Within WC, Cd4Co3Fe (P4/mmm) (remark: doubtful: it includes the strain energy of another functional's geometry) is found to have a formation energy per atom of 0.4 eV atom⁻¹.
Within r²SCAN+D3(BJ)-ATM, RuNb5Ge2 (P-4m2) is found to have a formation energy per atom of -0.4 eV atom⁻¹.